Simulation summary

Task: estimate the HISS result for a Pd1 Sb1 Zr1(001) slab (Pnma, #62) (slab thickness = 7.9 Å).
Answer: density of states within about 0.2 eV of the Fermi energy 0.506 states/eV per atom

Q: What does r2SCAN meta-GGA give for C2 Nb4 P1 Sn1 (P-6m2, #187)?
A: The density of states within about 0.2 eV of the Fermi energy is 0.416 states/eV per atom.

Q: What does DFT (PBEsol) give for N4 Nb2 W1 Zr1 (P3m1, #156)?
A: The density of states within about 0.2 eV of the Fermi energy is 0.402 states/eV per atom, the VRH shear modulus G is 172.9 GPa, the VRH-averaged elastic modulus E is 441.1 GPa, the c11 is 571.7 GPa, the c12 is 223.1 GPa and the c13 is 200.0 GPa.

Task: estimate the r2SCAN meta-GGA result for the (010) surface of Ru2AgCu3 (Amm2) (3.8 Å film).
Answer: density of states within about 0.2 eV of the Fermi energy 1.432 states/eV per atom

Q: What does HSE06 hybrid DFT give for an As2 Ga1 Ni7(100) slab (I4/mmm, #139) (slab thickness = 5.4 Å) (remark: doubtful: the cells may differ in a second way, such as a distortion that only some of them made, so their differences needn't come from the stated change)?
A: The density of states within about 0.2 eV of the Fermi energy is 0.338 states/eV per atom.

Q: What does DFT (PBEsol) give for a Ga3 Y4 Zn1(100) slab (Imm2, #44) (slab thickness = 7.9 Å)?
A: The density of states within about 0.2 eV of the Fermi energy is 0.883 states/eV per atom.

Q: What does GAM give for Nb1 O4 V1 (Cmm2, #35)?
A: The density of states within about 0.2 eV of the Fermi energy is 0.558 states/eV per atom, the degree of spin polarisation around EF is 87.68 % and the maximum site-projected spin moment is 1.659 Bohr magnetons.

Q: What does HISS give for an Ag1 Au2 Mg2(101) slab (P4/mbm, #127) (slab thickness = 11.9 Å)?
A: The density of states within about 0.2 eV of the Fermi energy is 0.280 states/eV per atom.

Q: What does r2SCAN meta-GGA give for a 9R copper(10-11) slab (slab thickness = 10.8 Å)?
A: The density of states within about 0.2 eV of the Fermi energy is 0.288 states/eV per atom.

Task: estimate the HSE12s result for an Al3 Cu1 Ru2(100) slab (P4/nmm, #129) (slab thickness = 10.6 Å) (remark: doubtful).
Answer: density of states within about 0.2 eV of the Fermi energy 0.294 states/eV per atom

Q: What does DFT (PBEsol) give for Ga3 Rh1 Si2 Y3 (P-62m, #189)?
A: The density of states within about 0.2 eV of the Fermi energy is 0.245 states/eV per atom, the VRH shear modulus G is 70.21 GPa, the VRH-averaged elastic modulus E is 172.7 GPa, the c11 is 175.8 GPa, the c12 is 61.98 GPa and the c13 is 72.14 GPa.

Task: estimate the HSE12s result for a Pt1 Y6 Zn5(010) slab (Cmmm, #65) (slab thickness = 14.9 Å).
Answer: density of states within about 0.2 eV of the Fermi energy 0.557 states/eV per atom

Task: estimate the r2SCAN+SOC result for the (101) surface of V2MoAu (P4/nmm) (9.0 Å film).
Answer: density of states within about 0.2 eV of the Fermi energy 0.984 states/eV per atom

Task: estimate the PBEsol+SOC result for a (001) surface slab of Al2 Co1 Ni2 (thickness ≈ 7 Å, indices referred to the ordered cell, Cu substituted for the outermost Ni).
Answer: density of states within about 0.2 eV of the Fermi energy 0.413 states/eV per atom, maximum site-projected spin moment 0.311 Bohr magnetons and largest magnitude of the atomic orbital moment μL 0.009 Bohr magnetons

Task: estimate the r2SCAN meta-GGA result for an Ag2 Ga4 Sc3(010) slab (C2/m, #12) (slab thickness = 8.8 Å).
Answer: density of states within about 0.2 eV of the Fermi energy 0.477 states/eV per atom

Q: What does PBEsol+SOC give for Ni1 S4 Ta2 (P-3m1, #164)?
A: The density of states within about 0.2 eV of the Fermi energy is 0.564 states/eV per atom, the maximum site-projected spin moment is 0.384 Bohr magnetons and the largest magnitude of the atomic orbital moment μL is 0.038 Bohr magnetons.